{"compound": "Bi2ReO6", "space_group": "Aea2", "method": "r²SCAN", "Fermi-level DOS including spin-orbit effects [per eV per atom]": 0.29}
{"compound": "monoclinic Nb4W2Ga3C3", "space_group": "C2/c", "method": "r²SCAN", "Fermi-level DOS including spin-orbit effects [per eV per atom]": 0.39}
{"compound": "tetragonal Pt4AgZn5", "space_group": "P4/mmm", "method": "r²SCAN", "Fermi-level DOS including spin-orbit effects [per eV per atom]": 0.22}
{"compound": "orthorhombic Ba6MgAu2", "space_group": "Immm", "method": "r²SCAN", "Fermi-level DOS including spin-orbit effects [per eV per atom]": 0.79}
{"compound": "tetragonal LaNiIrGe2", "space_group": "I-4m2", "method": "r²SCAN", "Fermi-level DOS including spin-orbit effects [per eV per atom]": 0.42}
{"compound": "hexagonal Ti5GaSb3", "space_group": "P63/mcm", "method": "r²SCAN", "Fermi-level DOS including spin-orbit effects [per eV per atom]": 0.51}
{"compound": "orthorhombic TaFeSi", "space_group": "Cmcm", "method": "r²SCAN", "Fermi-level DOS including spin-orbit effects [per eV per atom]": 0.46, "cohesive energy per atom with spin-orbit coupling (SOC) [eV per atom]": 6.08}
{"compound": "LaAu3Sb2", "space_group": "P-1", "method": "r²SCAN", "Fermi-level DOS including spin-orbit effects [per eV per atom]": 0.15}